Calculated properties

Q: What does r²SCAN+rVV10 give for monoclinic Ag$_2$Sn$_2$Te$_3$ (P2$_1$/c)?
A: The formation energy is -0.10 eV atom⁻¹.

Task: estimate the r²SCAN result for the (101) surface of W2C (Pbcn).
Answer: vacuum work function 4.43 eV
In the lab, W2C (phase not stated) shows a work function of 4.58 eV (Richardson value, A = 190 A/cm2K2, thermionic emission).